| crystal | space group | method | ΔE_f [eV per atom] |
|---|---|---|---|
| Ca2(O2)F2 | P21/m | r2SCAN+rVV10 | -3.26 |